We ran r²SCAN+rVV10 on an Au interstitial in GeAsSe [Pnna, no. 52] (remark: this charge state isn't settled) and found that its nearest-neighbour Au–Se distance, charge state -2 is 2.42 Å.